According to r²SCAN molecular dynamics, the recoil ejection of TiO from the surface of initially bare TiN(100), then modified (N replaced by 2 O: 1.4 per nm²) (kick along the outward normal to the group TiO as a whole with ligands that it shared with its neighbours, which has 4 Ti-N and 4 O-Ti bonds to the surface and whose Ti lies 2.24 Å below the highest atom, 0.71 nm² cell at 0 K, one trajectory after a recoil of 12.45 eV) has a spin magnetic moment within the atom-centered spheres of the TiO at 8.82 fs into the trajectory of 0.76 μ_B, a spin magnetic moment within the atom-centered spheres of the TiO at 18.4 fs into the trajectory of 1.04 μ_B, a spin magnetic moment within the atom-centered spheres of the TiO at 29.06 fs into the trajectory of 1.20 μ_B, a spin magnetic moment within the atom-centered spheres of the TiO at 42.02 fs into the trajectory of 1.08 μ_B, a spin magnetic moment within the atom-centered spheres of the TiO at 60.04 fs into the trajectory of 1.41 μ_B and a spin magnetic moment within the atom-centered spheres of the TiO at 82.49 fs into the trajectory of 1.42 μ_B.